DFT results

r2SCAN gives B-doped tetragonal (P42/nmc) ZrO2 with B on 6.25% of cation sites and compensating vacancies on 1.56% of O sites (fully relaxed Zr30B2O63 supercell, one special quasi-random structure) (remark: not checked against measurements; the tetragonal cell is distorted, and is tetragonal only on average) a calculated band gap (counting any defect levels) of 4.16 eV. optB88-vdW//rev-vdW-DF2 gives the splitting of surface-bound CH2CCHC(CH2)O into surface-bound CH2CCHCCH2 and one oxygen adatom on the nickel/silicon-terminated (010) face of NiSi (b the shortest axis, c the longest) (remark: the same calculation in rev-vdW-DF2 missed its lab check) an activation barrier from the adsorbed reactant of 1.01 eV. HSE06-D3//r2SCAN+rVV10 predicts that AlMe2Cl adsorbed on bare zinc-blende ZnS(110) (non-dissociative adsorption, θ = 0.82 nm⁻²) (remark: the same calculation in r2SCAN+rVV10 missed its lab check) has an adsorption energy (against half a free [AlMe2Cl]2 molecule) of -1.05 eV. optB88-vdW//r2SCAN+rVV10 predicts that an inhibitor layer of ethanethiol (bound by EtSH → C2H5S* + ½ H2) on pristine Cu(111) (1.48 nm² of surface per supercell) (remark: r2SCAN+rVV10 missed its lab check on layers' densities and losses) has a reaction energy per added molecule (from 0 to 0.7 per nm²) of -1.13 eV, a reaction energy per added molecule (from 0.7 to 1.3 per nm²) of -1.12 eV, a reaction energy per added molecule (from 1.3 to 2 per nm²) of -1.25 eV, a reaction energy per added molecule (from 2 to 2.7 per nm²) of -1.10 eV, a reaction energy per added molecule (from 2.7 to 3.4 per nm²) of -1.30 eV and a reaction energy per added molecule (from 3.4 to 4 per nm²) of -1.22 eV. a mean-field microkinetic model on RPBE//rev-vdW-DF2 (worse than guessing on published processes) gives MoSi2 growth on Si-terminated h-MoSi2(10-11) by thermal ALD with sequential MoF6 and SiH3Cl pulses (doses: 10 Pa for 2 s then 100 Pa for 10 s, with 5 s purges) (remark: this model missed its lab check; some by-products' volatility is assumed; saturation is unsure, as dense layers rebuild the surface; no growth of MoSi2; that may be false, as this functional puts deposition too far uphill; not yet steady) a net Mo growth per cycle (100 °C) of 0.00 atoms/nm², a net Si growth per cycle (100 °C) of 0.00 atoms/nm², a net Mo growth per cycle (200 °C) of -0.0063 atoms/nm² and a net Si growth per cycle (200 °C) of -0.013 atoms/nm². scalar-relativistic r2SCAN predicts that an isolated pair of neutral He and Ca atoms (lowest electronic state found) has a highest occupied orbital energy (3.25 Å apart) of -3.72 eV, a highest occupied orbital energy (3.5 Å apart) of -3.76 eV and a highest occupied orbital energy (3.75 Å apart) of -3.78 eV. HSE06 ΔSCF on r2SCAN geometries gives a Zn atom (with a share of the trapped electrons; neighbours O at 1.88 and 2.10 Å; nearest metal Ga at 2.50 Å; 1.52 Å from the defect) at an O vacancy (charge 0; the missing O was bonded to 2 In, 1 Ga and 1 Zn; nearest metals Zn at 1.5 Å, Ga at 1.6 Å, In at 2.3 Å, In at 2.6 Å and Zn at 3.8 Å) in low-density non-crystalline InGaZnO4 (mass density 5.53 g/cm³) (remark: not checked against measurements; a learned potential made the glass) a core-level Zn 2p binding-energy shift (relative to its element's mean in the defect-free film) of 0.51 eV. r2SCAN on r2SCAN+rVV10 geometries gives a surface Al atom (bonded to 3 O, and to Cl of the adsorbate; 0.3 Å above the adsorbate-free surface's top heavy atom) beside intact adsorbed BCl3 on clean α-Al2O3(0001) slab (areal coverage of 0.73 per square nanometer) (remark: at best metastable, as a reacted form is lower; a bond of the surface opens) a Bader charge of Al (ground state) of 2.46 e and a Bader charge of Al (with the core hole, counting its charge) of 2.87 e. scalar-relativistic r2SCAN gives an isolated F⁰–La⁰ atom pair (lowest electronic state found, interaction energy divided by the bare nuclear Coulomb repulsion) (remark: not checked against measurements) a screening function (0.2 Å apart) of 0.244, a screening function (0.25 Å apart) of 0.187, a screening function (0.3 Å apart) of 0.149, a screening function (0.4 Å apart) of 0.0974, a screening function (0.45 Å apart) of 0.0787 and a screening function (0.5 Å apart) of 0.0642. ωB97M-V//ωB97X-D3(BJ) predicts that the gas-phase ion-pair formation e⁻ + Ta(NEt)H3 → TaH3⁻ + NEt⁺ (rearranged) + e⁻ (remark: not checked against measurements; unsure, as CCSD(T) disagrees) has a thermochemical threshold energy at 0 K of 12.47 eV. harmonic transition-state theory on rev-vdW-DF2 gives the surface reaction Al(CH3)2Cl2(ads) + TaCl4(ads) → Ta(CH3)Cl4(ads) + Al(CH3)Cl2(ads) on Al-terminated Al3Ta(110) (remark: this method missed its lab check on barriers; the saddle is only one stage's, and another may be higher; DFT didn't follow the whole path; further bonds break past the saddle) a log10 of the backward rate constant in s⁻¹ (300 °C, per site at unit coverages) of -4.4. r2SCAN+rVV10 gives (cyclopentadienyl)tris(dimethylamido)hafnium adsorbed on a full inhibitor layer of 1,2,4-triazole (bound by triazole + NH2* → C2H2N3* + NH3; 3.4 per nm²), less one molecule per cell, on amorphous Si3N4 with 4.3 NH2 and 4.3 NH per nm² (1.16 nm² cell) (remark: one patch of a glass that a learned potential made; the slab has a lower form) a shortest distance from the molecule's C to the surface's H of 2.21 Å, a height of the precursor's Hf above the undisturbed layer's top heavy atom of 1.3 Å and a net Bader charge of the adsorbed molecule of 0.03 e. r2SCAN+rVV10 predicts that aminated monoclinic HfO2(001), with 3.8 bridging NH2 and 3.8 bridging OH per nm², after adsorbing 3.8 HF per nm² (1.05 nm² cell) (remark: a rebuilt layer, which a real surface needn't reach; the starting surface has a lower form) has a mean Bader charge (added H bonded to 1 N) of 0.42 e and a mean H-N bond length (added H bonded to 1 N) of 1.018 Å. B2GP-PLYP-D3(BJ)//ωB97X-D3(BJ) predicts that the gas-phase dissociative electron attachment e⁻ + HfI4 → HfI3⁻ + I (remark: not checked against measurements; a ground state's spin is unsure) has a thermochemical threshold energy at 0 K of 2.58 eV. rev-vdW-DF2 gives SiHBr3 adsorbed on Si-terminated TiSi(210) (axes b < c < a) (remark: some starts fell apart, so it may be short-lived) a shortest bond from adsorbate Br to surface Ti of 2.67 Å, a shortest bond from adsorbate Si to surface Ti of 2.50 Å, a shortest bond from adsorbate Si to surface Si of 2.83 Å, a shortest bond from adsorbate H to surface Ti of 1.81 Å, a longest Br-Si bond length within the adsorbate of 2.47 Å and a Si-H bond length within the adsorbate of 1.67 Å. r2SCAN+rVV10 gives a Cl atom (in Cl3Ti; bonded to Ti, and to Ru of the surface; one of 3 alike) of reacted TiCl4 (split into Cl3Ti (on Al and Ru) and Cl (on Al and Ru)) on clean RuAl(110) surface (areal coverage of 1.00 per square nanometer) (remark: other products may be lower) a bond length Cl-Ti of 2.36 Å, a bond length Cl-Ru (to the surface) of 2.55 Å and a height above the adsorbate-free surface's top heavy atom of 2.6 Å. LAK on r2SCAN geometries predicts that an O atom (bonded to 2 In and 2 Zn; 3.39 Å from the defect) at an O vacancy holding one H (charge -1; as H on metal; the missing O was bonded to 4 Zn; nearest metals Zn at 1.3 Å, Zn at 1.7 Å, Zn at 1.7 Å, Zn at 2.8 Å and In at 3.3 Å) in amorphous indium-zinc oxide (1:3 In:Zn) (remark: such values missed their lab check; a learned potential made the glass; it may ionize in a larger cell; metals trap two of the electrons, and in HSE06 such forms are almost never as stable as charge +1; includes a lasting rearrangement of the glass) has a quadrupole coupling C_Q of ¹⁷O of -1.21 MHz. r2SCAN+rVV10 predicts that one V atom on free-standing monolayer h-BN with a four-atom hole (one B and its three neighbours) (remark: not checked against measurements; the atom falls into the opening, which then holds it; leaving the opening costs more) has a barrier to pass through the sheet from where it lands of 0.00 eV. r2SCAN gives a W atom (bonded to 2 Si at 2.48 to 2.52 Å and 10 W at 2.67 to 3.15 Å; in the electrode's outer plane) in a stack of W(110)/amorphous SiO2/W(110) with an excess of 1.8 O atoms nm⁻² (remark: one small model of the interface; the stack has a lower, rebuilt form) a Bader charge of W (ground state) of 0.03 e. optB88-vdW//r2SCAN+rVV10 gives the reaction O-H* + Ru(acac)2(CO)2 → O-Ru(acac)(CO)2* + Hacac (Ru(acac)2(CO)2 = bis(acetylacetonato)dicarbonylruthenium) on amorphous SiO2 surface with an OH density of 4.1 nm⁻² (1.45 nm² of surface per supercell) (remark: r2SCAN+rVV10 missed its lab check on barriers; an approximate top, which may be no true saddle; crowded by its periodic images; one patch of a glass that a learned potential made; the saddle may be that of another motion; the slab has a lower form) an activation barrier (from the adsorbed state) of 1.03 eV and a transition-state energy (relative to the separated reactants) of -0.52 eV. HSE06 predicts that Mn on Zn's site in wurtzite ZnO (space group P63mc) (in its lowest form at each charge) (remark: not checked against measurements) has a transition level above the valence band top at a hydrostatic volume change of -1.5% (+1/0) of 1.113 eV, a transition level above the valence band top at a hydrostatic volume change of +1.5% (+1/0) of 1.093 eV, a transition level above the valence band top at -2% biaxial strain in the (001) plane (+1/0) of 1.090 eV, a transition level above the valence band top at +2% biaxial strain in the (001) plane (+1/0) of 1.195 eV, a transition level above the valence band top at -1% strain under uniaxial stress along [100] in the most favourable orientation (+1/0) of 1.092 eV and a transition level above the valence band top at +1% strain under uniaxial stress along [100] in the most favourable orientation (+1/0) of 1.117 eV. ωB97M-V/C-PCM//B3LYP-D4 gives the aqueous cleavage of the Si-C bond of Si(CH2SiH3)2F-CH2SiH3 (a cluster model of SiC or SiCO) by acid hydrolysis with H3O⁺ (3 further explicit waters, etchant at 1 mol/L, direct path with no adduct) (remark: this method missed its lab check; no saddle was found, so a constrained structure stands in for it; probably too high, as the hydronium must stay beside the bond) a Gibbs energy of the second transition state relative to the separated reactants (Si-O forms, Si-C breaks and H transfer, 25 °C) of 163.9 kJ/mol. r2SCAN-D4//ωB97X-D3(BJ) predicts that MoCl(CO)⁺ formation from gas-phase MoCl2(CO) (e⁻ + MoCl2(CO) → MoCl(CO)⁺ + Cl + 2e⁻) (remark: not checked against measurements; a ground state's spin is unsure) has a thermochemical threshold energy at 0 K of 11.76 eV. r2SCAN predicts that S substituting for Mo at the coincidence interface of tetragonal MoSi2(110) with N-terminated wurtzite AlN(000-1) (substituting on the most open Mo site, one solute atom per 0.71 nm², matched at 4:9 surface cells, rotated by 0.1°, AlN strained by -2.8% and -3.1%) (remark: not checked against measurements; an idealized interface, with no sites tried inside the AlN; the solute relaxes over 1 Å off that site) has a segregation energy from a substitutional site in bulk MoSi2 (negative if bound) of -3.03 eV. r2SCAN predicts that Al interstitial migration in ZrHfO4 (space group Pc) (an ordered alloy, path: the lowest for long-range travel along one line, charge +3) (remark: not checked against measurements) has a migration barrier of 2.38 eV. ωB97M-V/SMD//B3LYP-D4 with no outer waters predicts that the [Ge(C2H3O2)(OH)5]²⁻ anion in water (octahedral, singlet, ligand bound by 1 carboxyl O; ligand, in any protonation state: acetate) has a Wiberg bond order from Ge to the ligand's carboxyl O of 0.30, a lowest Wiberg bond order from Ge to hydroxide of 0.58 and a highest Wiberg bond order from Ge to hydroxide of 0.59. r2SCAN gives C_i near the SiO2/4H-SiC interface on the polar c-plane faces (4H-SiC(000-1)/a-SiO2, C face, interface 2, 2.2 Å into a-SiO2, with 2 O + 1 Si nearest neighbours in charge state +2 and 1 O + 2 Si in charge state -2) (remark: one site in one model; one charge is only metastable; the same calculation in HSE06 missed its lab check) a transition level above valence band of 4H-SiC (-1/-2) of 3.58 eV. HSE06 on r2SCAN+rVV10 geometries gives cerium-doped o-HfO2 (Pbcn), dopant content 6.25% of cation sites (+2% biaxial strain relative to the polar phase's (001) plane, lowest-energy orientation for this phase, one Hf30Ce2O64 SQS cell) (remark: not checked against measurements) a calculated band gap (counting any defect levels) of 3.81 eV. r2SCAN+rVV10 gives a top Cu atom (originally bonded to 3 Cl) on CuCl(110) (1.60 nm² cell) (remark: the whole slab distorted, so it may not be the real surface) a Bader charge of the Cu atom of 0.62 e and a length of the Cu atom's shortest bond to the surface of 2.23 Å. r2SCAN+rVV10 predicts that a free-standing fluorite-type CeO2 (Fm-3m) nanosheet with (110) faces and 8 cation layers (per face and per 42 Å² cell: 1 O exchanged, each for 2 Cl) (remark: the same calculation in HSE06 missed its lab check; the k-mesh can miss a band edge) has an ionisation energy (from the bulk band edge, mean of both faces) of 8.66 eV. LC-ωPBE-D3(BJ)/SMD//B3LYP-D4 gives aqueous Si-Ge scission with HF as the etching species (SiH2F-GeH3 cluster for SiGe) (associative attack at 1 molar etchant, with 3 more water molecules included explicitly) (remark: this method missed its lab check) a Gibbs energy of the product complex relative to the separated reactants (25 °C) of -68.3 kJ/mol. B2GP-PLYP-D3(BJ)//ωB97X-D3(BJ) gives gaseous TeO2(OH) (name: hydroxodioxotellurium) (remark: not checked against measurements) a vertical ionization energy of 10.77 eV, an adiabatic ionization energy (the cation is rearranged) of 9.32 eV, a vertical electron affinity of 3.72 eV, an adiabatic electron affinity of 4.10 eV and an anion vertical detachment energy of 4.37 eV.